{"formula": "Ir2PdGa3", "sg": "P4/mmm", "case": "(101) surface, 5.6 Å film", "xc": "HSE", "density of states N(E) averaged over approximately EF ± 0.2 eV [states/eV per atom]": 0.302}
{"formula": "ZrScN2(11-20) slab", "sg": "R-3m, rhombohedral", "case": "6.4 Å thin film", "xc": "PET-OMAD-S (machine-learned potential)", "surface energy σ [J m⁻²]": 2.92}
{"formula": "Cu2ZrSi2(100) slab", "sg": "I4/mmm, tetragonal", "case": "5.6 Å thin film", "xc": "r2SCAN+SOC", "remark": "doubtful: it includes the strain energy of another functional's geometry", "surface energy σ [J m⁻²]": 1.87}
{"formula": "Ti3Mo13", "sg": "Amm2", "case": "Nb substituting for Mo (site 6 of 7), 1 in 26", "xc": "HSE", "density of states N(E) averaged over approximately EF ± 0.4 eV [states/eV per atom]": 0.538}
{"formula": "Sc3Zr2Co2", "sg": "C2/m", "case": "(001) surface, 7.4 Å film", "xc": "r²SCAN", "mean nearest-neighbour distance [Å]": 2.480, "separation of the film's two opposite outermost atomic planes [Å]": 6.282, "separation of the closest pair of atoms [Å]": 2.414}
{"formula": "BaAgF5", "sg": "P-1", "case": "(001) surface, 7.6 Å film", "xc": "r²SCAN", "mean nearest-neighbour distance [Å]": 2.107, "separation of the film's two opposite outermost atomic planes [Å]": 6.972, "separation of the closest pair of atoms [Å]": 1.888}
{"formula": "SmLa3N4", "sg": "Pm-3m, cubic", "xc": "HSE", "net spin moment [Bohr magnetons per atom]": 0.62}
{"formula": "VNbTi", "sg": "P4/nmm, tetragonal", "case": "neutral Vac(V) defect, pure-element reservoirs, 24-atom supercell", "xc": "r²SCAN", "E_form [eV]": 2.43}
{"formula": "La2Ir2Pt2P3", "sg": "I-4m2", "case": "(100) surface, 8.2 Å film", "xc": "r²SCAN", "calculated energy band gap [eV]": 0.00}
{"formula": "Co2FeAl", "sg": "Fm-3m", "case": "Ir substituting for Co, 1 in 16", "xc": "HSE", "density of states N(E) averaged over approximately EF ± 0.4 eV [states/eV per atom]": 0.375, "spin polarisation near the Fermi level [%]": -29.24, "total spin magnetic moment of the cell [μ_B]": 40.86, "maximum spin magnetic moment on a single atom [μ_B]": 3.224}
{"formula": "Pt2HfS3Se3", "sg": "P3m1, trigonal", "case": "Sb(Se) defect (site 2 of 3), substituted fraction x = 1/12", "xc": "DFT-LDA", "remark": "doubtful: it includes the strain energy of another functional's geometry", "ΔE_sub [eV]": 2.00}
{"formula": "ZnNiBe6(11-20) slab", "sg": "R-3m, rhombohedral", "case": "7.3 Å thin film", "xc": "SG4", "density of states N(E) averaged over approximately EF ± 0.2 eV [states/eV per atom]": 0.277}
{"formula": "CoFeMn2C4", "sg": "C2, monoclinic", "xc": "HSE", "calculated energy band gap [eV]": 0.00}
{"formula": "CuNiYMg(110) slab", "sg": "F-43m, cubic", "case": "11.4 Å thin film", "xc": "r²SCAN", "mean nearest-neighbour distance [Å]": 2.700, "separation of the film's two opposite outermost atomic planes [Å]": 9.582, "separation of the closest pair of atoms [Å]": 2.604}
{"formula": "Ba2Pd3As3", "sg": "Immm", "case": "Ca substituting for Ba (next to 8 As and 6 Pd), 1 in 8", "xc": "r²SCAN", "ΔE_sub [eV]": 0.30}
{"formula": "AgTaZr", "sg": "P4/nmm, tetragonal", "xc": "EAM (force field)", "Hill-averaged shear modulus GH [GPa]": 42.30, "E_Hill [GPa]": 114.4, "C11 [GPa]": 164.9, "C12 [GPa]": 119.8, "C13 [GPa]": 114.1, "C33 [GPa]": 144.9}
{"formula": "hexagonal LaH3O3", "case": "neutral V(H) defect, pure-element reservoirs, 28-atom supercell", "xc": "r²SCAN", "E_form [eV]": 2.77}
{"formula": "L12 Pt3Ti", "case": "Fe(Ti) defect, substituted fraction x = 1/8", "xc": "GGA-PBEsol", "remark": "doubtful", "density of states N(E) averaged over approximately EF ± 0.4 eV [states/eV per atom]": 0.624}
{"formula": "Cu2Pt(001) slab", "sg": "I41/amd, tetragonal", "case": "16.7 Å thin film", "xc": "GGA-PBEsol", "electron work function [eV]": 5.37}
{"formula": "MoMnP2", "sg": "P63/mmc, hexagonal", "xc": "r²SCAN", "density of states N(E) averaged over approximately EF ± 0.2 eV [states/eV per atom]": 0.450, "spin polarisation near the Fermi level [%]": -34.72, "maximum spin magnetic moment on a single atom [μ_B]": 2.572}
{"formula": "CsGeBiBr6(11-20) slab", "sg": "P312, trigonal", "case": "3.6 Å thin film", "xc": "r²SCAN", "calculated energy band gap [eV]": 2.87}
{"formula": "AlAgCo2(11-20) slab", "sg": "P3m1, trigonal", "case": "5.4 Å thin film", "xc": "r²SCAN", "net spin moment [Bohr magnetons per atom]": 0.92}
{"formula": "Ge3Si3N8", "sg": "P-6", "case": "Hf substituting for Ge, 1 in 6", "xc": "GGA-PBEsol", "E_onset (α = 10 μm⁻¹) [eV]": 4.422, "optical reflectivity at a wavelength of 589 nm [%]": 15.87, "optical constant n at 589 nm": 2.324, "extinction coefficient at 589 nm": 0.000, "optical constant n at 193 nm": 2.720, "extinction coefficient at 193 nm": 0.913}
{"formula": "ordered In0.6Ga0.4P", "sg": "C2, monoclinic", "xc": "r²SCAN", "lattice parameter a [Å]": 12.74, "unit-cell edge length b [Å]": 5.728, "length of lattice vector c [Å]": 9.019}